Simulation summary

[DFT-PBEsol] tetragonal Al4N2AsSb in P-42m: formation energy from the elements = -0.5 eV per atom
[DFT-r2SCAN] orthorhombic ordered Cd0.4Hg0.6Se0.2Te0.8 in Imm2: formation energy from the elements = -0.3 eV per atom